Calculated properties

r2SCAN+rVV10 run on Co₅Ni (#65) finished: N(E) within ~0.2 eV of EF = 0.872 states/eV per atom, spin polarization near the Fermi level = -69.82 %, maximum local spin moment = 1.962 μ_B